First-principles data

## corundum (alumina), silicon incorporated on the aluminum sublattice neighboring zirconium incorporated on the aluminum sublattice (SiAl–ZrAl), charge 0, C3 symmetry, atom: the defect's Si, with 3 O as neighbours
RPBE at r²SCAN's lattice results
highest single-atom vibrational wavenumber with all other atoms frozen: 528 cm^-1

## zinc-blende silicon carbide, boron incorporated on the carbon sublattice neighboring boron incorporated on the silicon sublattice (BC–BSi), 3C polytype, charge 0, C3v symmetry, atom: the defect's B nearest to C, with 3 C as neighbours
DFT-r2SCAN results
highest single-atom vibrational wavenumber with all other atoms frozen: 733 cm^-1
Einstein wavenumber along the intermediate principal axis (all other atoms fixed): 730 cm^-1
Einstein wavenumber along the softest principal axis (all other atoms fixed): 590 cm^-1

## beta-gallium oxide, silicon incorporated on the gallium sublattice neighboring the gallium vacancy (SiGa–VGa), charge -2, at a 4-fold site of Ga, Ci but nearly C2h symmetry, atom: the defect's Si, with 6 O as neighbours
PBEsol at r²SCAN's lattice results
highest single-atom vibrational wavenumber with all other atoms frozen: 605 cm^-1

## cubic carbon (space group Fd-3m), magnesium on a lattice site neighboring a hydrogen interstitial defect (Mg_C–H_i), charge 0, Cs symmetry, atom: the defect's H, with 1 C and 1 Mg as neighbours
DFT-r2SCAN results
remark: may depend on the cell's size and k-points
highest single-atom vibrational wavenumber with all other atoms frozen: 3591 cm^-1
Einstein wavenumber along the intermediate principal axis (all other atoms fixed): 1175 cm^-1
Einstein wavenumber along the softest principal axis (all other atoms fixed): 1059 cm^-1

## hafnon (hafnium silicate), aluminum incorporated on the silicon sublattice neighboring the oxygen vacancy (AlSi–VO), charge 0, Cs symmetry, atom: the defect's Al, with 3 O as neighbours
DFT-r2SCAN results
highest single-atom vibrational wavenumber with all other atoms frozen: 637 cm^-1
Einstein wavenumber along the intermediate principal axis (all other atoms fixed): 508 cm^-1
Einstein wavenumber along the softest principal axis (all other atoms fixed): 343 cm^-1

## monoclinic zirconia, magnesium incorporated on the zirconium sublattice neighboring nitrogen incorporated on the oxygen sublattice (MgZr–NO), charge +3, at a 3-fold site of O, C1 symmetry, atom: the defect's N, with 2 O and 2 Zr as neighbours
DFT-r2SCAN results
highest single-atom vibrational wavenumber with all other atoms frozen: 1016 cm^-1
Einstein wavenumber along the intermediate principal axis (all other atoms fixed): 969 cm^-1
Einstein wavenumber along the softest principal axis (all other atoms fixed): 336 cm^-1

## cubic boron nitride (space group F-43m), native nitrogen interstitial (N_i), charge 0, D2 but nearly D2d symmetry, atom: the defect's N, with 1 N and 2 B as neighbours
DFT-r2SCAN results
highest single-atom vibrational wavenumber with all other atoms frozen: 1305 cm^-1
Einstein wavenumber along the intermediate principal axis (all other atoms fixed): 1050 cm^-1
Einstein wavenumber along the softest principal axis (all other atoms fixed): 528 cm^-1

## ferroelectric orthorhombic hafnium oxide, carbon incorporated on the oxygen sublattice neighboring scandium incorporated on the hafnium sublattice (CO–ScHf), charge +3, at a 3-fold site of O, C1 symmetry, atom: the defect's C, with 2 O, 1 Hf and 1 Sc as neighbours
DFT-r2SCAN results
highest single-atom vibrational wavenumber with all other atoms frozen: 1095 cm^-1
Einstein wavenumber along the intermediate principal axis (all other atoms fixed): 958 cm^-1
Einstein wavenumber along the softest principal axis (all other atoms fixed): 561 cm^-1